Simulation summary

At the rev-vdW-DF2 level, a neutral In vacancy (VIn) (4-fold site) in BaPtPdIn2 in P4/nmm, no. 129 (supercell size: 30 atoms, reference: pure elements) (remark: doubtful: it includes the strain energy of another functional's geometry) shows a formation energy of 1.81 eV.

At the optB86b-vdW level, a neutral Pb vacancy (VPb) (site 4 of 6) in Pb6SnSSe6 in Cm, no. 8 (supercell size: 42 atoms, reference: pure elements) (remark: doubtful: it includes the strain energy of another functional's geometry) shows a formation energy of 2.11 eV.

According to r2SCAN meta-GGA, a neutral Ga vacancy (VGa) (6-fold site) in Sr3Ni3Ga4 in R3m, no. 160 (supercell size: 30 atoms, reference: pure elements) has a formation energy of 1.98 eV.

According to DFT-LDA, a neutral Cd vacancy (VCd) (site 4 of 5) in Cd5HgS4Se2 in P3m1, no. 156 (supercell size: 36 atoms, reference: pure elements) (remark: doubtful: it includes the strain energy of another functional's geometry) has a formation energy of 4.07 eV.